At the HSE level, Ba4SnSbI (Imma) shows a computed minimum direct band gap of 0.43 eV.
According to HSE, Si5O7(BO3)2 (P-6) has a computed minimum direct band gap of 7.84 eV.
According to HSE, tetragonal Ba$_{4}$InNbO$_{8}$ (I4$_{1}$/amd) has a computed minimum direct band gap of 4.78 eV.
According to HSE, rhombohedral Ag$_{3}$AsSe$_{3}$ (R3c) has a computed minimum direct band gap of 1.80 eV.
At the HSE level, rhombohedral Ag$_{2}$SeCl$_{6}$ (R$\bar{3}$) shows a computed minimum direct band gap of 3.26 eV.
According to PBE0, bastnäsite-type yttrium fluorocarbonate has a computed minimum direct band gap of 7.49 eV, a ρ of 4.44 g/cc and an energy relative to competing phases of 1 meV per atom.
According to HSE, chalcopyrite magnesium germanium arsenide has a computed minimum direct band gap of 1.50 eV, a ρ of 4.14 g/cc and an energy relative to competing phases of 7 meV per atom.
According to HSE, Zn2GaZr2N5 (R3m) has a computed minimum direct band gap of 3.52 eV.